When Cu<sub>2</sub>MoRu<sub>3</sub> (P4/mmm, No. 123) is calculated with DFT-PBEsol, the resistivity times mean free path, ρλ (in the basal plane) is 4.403 10⁻¹⁶ Ω m², the resistivity times mean free path, ρλ (along c) is 9.366 10⁻¹⁶ Ω m², the Poisson's ratio (Hill average) is 0.343, the longitudinal speed of sound in a polycrystal is 5.775 km/s, the transverse speed of sound in a polycrystal is 2.823 km/s and the elastic Debye temperature is 399.9 K.

We ran r2SCAN+rVV10 on AuNiPtTa (I-4m2, No. 119) and found that its resistivity times mean free path, ρλ (in the basal plane) is 12.26 10⁻¹⁶ Ω m² and its resistivity times mean free path, ρλ (along c) is 30.04 10⁻¹⁶ Ω m².

When B<sub>2</sub>HfNi<sub>2</sub> (I4/mmm, No. 139) is calculated with DFT-PBEsol, the resistivity times mean free path, ρλ (in the basal plane) is 13.76 10⁻¹⁶ Ω m², the resistivity times mean free path, ρλ (along c) is 6.602 10⁻¹⁶ Ω m², the Poisson's ratio (Hill average) is 0.244, the longitudinal speed of sound in a polycrystal is 6.662 km/s, the transverse speed of sound in a polycrystal is 3.875 km/s and the elastic Debye temperature is 594.4 K.

We ran DFT-r2SCAN on CaCu<sub>3</sub> (R-3m, No. 166) and found that its resistivity times mean free path, ρλ (in the basal plane) is 8.953 10⁻¹⁶ Ω m² and its resistivity times mean free path, ρλ (along c) is 23.48 10⁻¹⁶ Ω m².

When CdZn<sub>2</sub>Zr (P4/mmm, No. 123) (same cell size and shape as MgZrZn<sub>2</sub>) is calculated with DFT-PBEsol, the resistivity times mean free path, ρλ (in the basal plane) is 11.37 10⁻¹⁶ Ω m² and the resistivity times mean free path, ρλ (along c) is 13.81 10⁻¹⁶ Ω m².

When InLi<sub>2</sub>Pt (P4/mmm, No. 123) (same cell size and shape as PtAu<sub>2</sub>In) is calculated with DFT-r2SCAN, the resistivity times mean free path, ρλ (in the basal plane) is 10.84 10⁻¹⁶ Ω m² and the resistivity times mean free path, ρλ (along c) is 13.14 10⁻¹⁶ Ω m².

We ran DFT-r2SCAN on AuCaSi (P-6m2, No. 187) and found that its resistivity times mean free path, ρλ (in the basal plane) is 16.54 10⁻¹⁶ Ω m² and its resistivity times mean free path, ρλ (along c) is 11.05 10⁻¹⁶ Ω m².

When Al<sub>2</sub>TaZn (I-4m2, No. 119) (same cell size and shape as WZnAl<sub>2</sub>) is calculated with DFT-r2SCAN, the resistivity times mean free path, ρλ (in the basal plane) is 15.58 10⁻¹⁶ Ω m² and the resistivity times mean free path, ρλ (along c) is 13.57 10⁻¹⁶ Ω m².

We ran GAM on Au (R-3m, No. 166) and found that its resistivity times mean free path, ρλ (in the basal plane) is 8.702 10⁻¹⁶ Ω m² and its resistivity times mean free path, ρλ (along c) is 9.498 10⁻¹⁶ Ω m².

When La<sub>3</sub>NZn (P4/mmm, No. 123) is calculated with DFT-PBEsol, the resistivity times mean free path, ρλ (in the basal plane) is 10.34 10⁻¹⁶ Ω m², the resistivity times mean free path, ρλ (along c) is 19.12 10⁻¹⁶ Ω m², the Poisson's ratio (Hill average) is 0.276, the longitudinal speed of sound in a polycrystal is 3.849 km/s, the transverse speed of sound in a polycrystal is 2.142 km/s and the elastic Debye temperature is 248.4 K.

When AuCuHfPt (I-4m2, No. 119) is calculated with DFT-r2SCAN, the resistivity times mean free path, ρλ (in the basal plane) is 19.93 10⁻¹⁶ Ω m² and the resistivity times mean free path, ρλ (along c) is 46.36 10⁻¹⁶ Ω m².

When SrGaSi (P-6m2) is calculated with WC, the resistivity times mean free path, ρλ (in the basal plane) is 15.63 10⁻¹⁶ Ω m² and the resistivity times mean free path, ρλ (along c) is 32.97 10⁻¹⁶ Ω m².

When AgAuZr<sub>2</sub> (P4/mmm, No. 123) is calculated with DFT-r2SCAN, the resistivity times mean free path, ρλ (in the basal plane) is 5.913 10⁻¹⁶ Ω m² and the resistivity times mean free path, ρλ (along c) is 8.759 10⁻¹⁶ Ω m².

We ran DFT-r2SCAN on Nb2PtAu (I4/mmm) and found that its resistivity times mean free path, ρλ (in the basal plane) is 8.121 10⁻¹⁶ Ω m² and its resistivity times mean free path, ρλ (along c) is 11.32 10⁻¹⁶ Ω m².

We ran DFT-PBEsol on AuGe (P6<sub>3</sub>/mmc, No. 194) and found that its resistivity times mean free path, ρλ (in the basal plane) is 9.518 10⁻¹⁶ Ω m² and its resistivity times mean free path, ρλ (along c) is 10.79 10⁻¹⁶ Ω m².

We ran DFT-PBEsol on AuCHf<sub>2</sub> (R3m, No. 160) and found that its resistivity times mean free path, ρλ (in the basal plane) is 7.456 10⁻¹⁶ Ω m² and its resistivity times mean free path, ρλ (along c) is 19.15 10⁻¹⁶ Ω m².

When CaN<sub>2</sub> (I4/mmm, No. 139) (same cell size and shape as SrN<sub>2</sub>) is calculated with vdW-DF-C09, the resistivity times mean free path, ρλ (in the basal plane) is 15.64 10⁻¹⁶ Ω m² and the resistivity times mean free path, ρλ (along c) is 7.352 10⁻¹⁶ Ω m².

When NbP<sub>2</sub>Ti (P-3m1, No. 164) is calculated with DFT-PBEsol, the resistivity times mean free path, ρλ (in the basal plane) is 12.64 10⁻¹⁶ Ω m², the resistivity times mean free path, ρλ (along c) is 11.32 10⁻¹⁶ Ω m², the Poisson's ratio (Hill average) is 0.248, the longitudinal speed of sound in a polycrystal is 7.426 km/s, the transverse speed of sound in a polycrystal is 4.300 km/s and the elastic Debye temperature is 572.0 K.

When YNi2Ge (R-3m) is calculated with DFT-r2SCAN, the resistivity times mean free path, ρλ (in the basal plane) is 7.793 10⁻¹⁶ Ω m² and the resistivity times mean free path, ρλ (along c) is 18.42 10⁻¹⁶ Ω m².

When Y3PS2 (P-3m1) is calculated with DFT-PBEsol, the resistivity times mean free path, ρλ (in the basal plane) is 12.92 10⁻¹⁶ Ω m², the resistivity times mean free path, ρλ (along c) is 14.47 10⁻¹⁶ Ω m², the Poisson's ratio (Hill average) is 0.253, the longitudinal speed of sound in a polycrystal is 6.065 km/s, the transverse speed of sound in a polycrystal is 3.489 km/s and the elastic Debye temperature is 418.6 K.

When Au<sub>3</sub>Zn (I4/mmm, No. 139) is calculated with DFT-PBEsol, the resistivity times mean free path, ρλ (in the basal plane) is 9.692 10⁻¹⁶ Ω m² and the resistivity times mean free path, ρλ (along c) is 7.819 10⁻¹⁶ Ω m².

When TiPt2Cu (I4/mmm) is calculated with DFT-r2SCAN, the resistivity times mean free path, ρλ (in the basal plane) is 18.24 10⁻¹⁶ Ω m² and the resistivity times mean free path, ρλ (along c) is 7.331 10⁻¹⁶ Ω m².

We ran BEEF-vdW on CuHLi (P4/mmm, No. 123) (same cell size and shape as LiPdH) and found that its resistivity times mean free path, ρλ (in the basal plane) is 8.893 10⁻¹⁶ Ω m² and its resistivity times mean free path, ρλ (along c) is 11.69 10⁻¹⁶ Ω m².

We ran DFT-r2SCAN on GeZn<sub>2</sub>Zr (I4/mmm, No. 139) and found that its resistivity times mean free path, ρλ (in the basal plane) is 13.37 10⁻¹⁶ Ω m² and its resistivity times mean free path, ρλ (along c) is 14.16 10⁻¹⁶ Ω m².

We ran WC on CaLaZn (I4mm, No. 107) and found that its resistivity times mean free path, ρλ (in the basal plane) is 15.44 10⁻¹⁶ Ω m² and its resistivity times mean free path, ρλ (along c) is 190.3 10⁻¹⁶ Ω m².

When NbV (P4/nmm, No. 129) is calculated with DFT-r2SCAN, the resistivity times mean free path, ρλ (in the basal plane) is 4.410 10⁻¹⁶ Ω m² and the resistivity times mean free path, ρλ (along c) is 4.894 10⁻¹⁶ Ω m².

We ran DFT-PBEsol on Ru<sub>2</sub>SbTa (P4/mmm, No. 123) (same cell size and shape as HfRu<sub>2</sub>Sb) and found that its resistivity times mean free path, ρλ (in the basal plane) is 13.12 10⁻¹⁶ Ω m² and its resistivity times mean free path, ρλ (along c) is 4.671 10⁻¹⁶ Ω m².

When Pd (Fm-3m, No. 225) (-0.75% (111) biaxial strain) is calculated with DFT (LDA), the resistivity times mean free path, ρλ (in the basal plane) is 3.836 10⁻¹⁶ Ω m², the resistivity times mean free path, ρλ (along c) is 4.471 10⁻¹⁶ Ω m², the energy relative to the unstrained cell is 1.582 meV/atom and the mean in-plane stress, positive in tension is -2.705 GPa.

When GeNiTi (P4/nmm, No. 129) is calculated with DFT-PBEsol, the resistivity times mean free path, ρλ (in the basal plane) is 31.34 10⁻¹⁶ Ω m², the resistivity times mean free path, ρλ (along c) is 23.75 10⁻¹⁶ Ω m², the Poisson's ratio (Hill average) is 0.286, the longitudinal speed of sound in a polycrystal is 6.165 km/s, the transverse speed of sound in a polycrystal is 3.377 km/s and the elastic Debye temperature is 468.5 K.

We ran mBEEF on CTaTi (R3m, No. 160) and found that its resistivity times mean free path, ρλ (in the basal plane) is 11.81 10⁻¹⁶ Ω m² and its resistivity times mean free path, ρλ (along c) is 7.855 10⁻¹⁶ Ω m².

We ran DFT-PBEsol on HfZrSn (I4mm) (on the lattice of HfNbSn) and found that its resistivity times mean free path, ρλ (in the basal plane) is 30.21 10⁻¹⁶ Ω m² and its resistivity times mean free path, ρλ (along c) is 14.24 10⁻¹⁶ Ω m².

When ordered Ta<sub>2</sub>Ge<sub>0.5</sub>Si<sub>0.5</sub> (I422, No. 97) is calculated with DFT-PBEsol, the resistivity times mean free path, ρλ (in the basal plane) is 18.85 10⁻¹⁶ Ω m², the resistivity times mean free path, ρλ (along c) is 14.38 10⁻¹⁶ Ω m², the Poisson's ratio (Hill average) is 0.292, the longitudinal speed of sound in a polycrystal is 5.079 km/s, the transverse speed of sound in a polycrystal is 2.752 km/s and the elastic Debye temperature is 361.7 K.